Calculated properties

TaVN2 (space group P321) by SG4 => heat of formation -1.19 eV per atom
Sr2LuSbO6 (space group C2/m) by MS0 => heat of formation -2.89 eV per atom
Mg4CuTl (space group I422) by HSE06 hybrid DFT => heat of formation 0.00 eV per atom
ordered BaAgAs0.5Sb0.5 (space group P-6m2) by r2SCAN meta-GGA => heat of formation -0.93 eV per atom
ordered Sc0.5Ga0.5N (space group Pmmn) by r2SCAN meta-GGA => heat of formation -1.16 eV per atom
CsLaLuF7 (space group Amm2) by r2SCAN meta-GGA => heat of formation -4.12 eV per atom
Al2AuCu9 (space group P-3m1) by WC (remark: doubtful: it includes the strain energy of another functional's geometry) => heat of formation -0.12 eV per atom
NaSrAlH6 (space group F-43m) by PET-MAD-S 1.6 (machine-learned potential) => heat of formation -0.36 eV per atom
GdAgO (space group P4/nmm) by SOGGA => heat of formation -1.98 eV per atom
YAuCuSi2 (space group I-4m2) by r2SCAN-L => heat of formation -0.52 eV per atom
CdHg2Te3 (space group Cmc21) by PET-MAD-S 1.6+D3(BJ) (machine-learned potential) => heat of formation -0.30 eV per atom
CaBiPO6 (space group P312) by MACE-MPA-0 (machine-learned potential) => heat of formation -1.95 eV per atom
Mg2ZnSSe2 (space group Cmc21) by MACE-MPA-0 (machine-learned potential) => heat of formation -1.11 eV per atom
Zn3In3AsP2Te3 (space group Cm) by BLYP+D3 (remark: doubtful: it includes the strain energy of another functional's geometry) => heat of formation -0.45 eV per atom
BeCdGe2Bi4 (space group I-4) by r2SCAN+SOC => heat of formation 0.22 eV per atom
CaTaP2 (space group R-3m) by MS0 (remark: doubtful: it includes the strain energy of another functional's geometry) => heat of formation -0.87 eV per atom